crystal  space group  system  theory  result
ordered Cd0.2Mg0.8S  R3m  -  PBEsol  atomic volume 23.0 A^3/atom
PbSrRb2Br6  P21/c  -3.6% uniaxial strain along [100]  PBE  theoretical minimum direct energy gap 2.586 eV